Calculated properties

When Fe3Co5 (space group P4mm, #99) is calculated with GGA-PBEsol, the density of states within about 0.4 eV of the Fermi level is 0.995 states/eV per atom, the spin polarisation near the Fermi level is -61.78 % and the largest spin moment on one atom is 2.710 μB.
We ran r²SCAN on neutral Mo_Te in NbMoSe2Te2 (space group P-6m2, #187) (24-atom host supercell) and found that its density of states within about 0.4 eV of the Fermi level is 0.519 states/eV per atom.
When a neutral N interstitial in Hf4IrZn3 (space group Pmmm) (32-atom cell) is calculated with GGA-PBEsol, the density of states within about 0.4 eV of the Fermi level is 0.526 states/eV per atom.
We ran rVV10 on neutral Se_Pt (site 1 of 3) in ordered PtS0.8Se1.2 (space group P-3m1, #164) (45-atom host supercell) and found that its density of states within about 0.4 eV of the Fermi level is 0.256 states/eV per atom.
When TiWN2 (space group P3m1, #156) is calculated with HISS, the density of states within about 0.4 eV of the Fermi level is 0.441 states/eV per atom.
When HfTi5NbN7 (space group Imm2, #44) is calculated with mBEEF, the density of states within about 0.4 eV of the Fermi level is 0.415 states/eV per atom.
When Ta3Ni (space group Pm-3n, #223) is calculated with r2SCAN+SOC, the density of states within about 0.4 eV of the Fermi level is 0.977 states/eV per atom.
We ran r²SCAN on Zr_Nb in cubic perovskite BaNbO3 (x_Zr = 14.3%) and found that its density of states within about 0.4 eV of the Fermi level is 0.239 states/eV per atom.